Calculated properties

According to RPA@r2SCAN, CoSi2 (space group P6/mmm) has an energy relative to the I4/mcm structure of 690.0 meV/atom.
At the PET-OMAD-S (machine-learned potential) level, Al1 In1 S2 (space group No. 122) (remark: doubtful: it includes the strain energy of another functional's geometry) shows an energy relative to the I4/mcm structure of 112.7 meV/atom.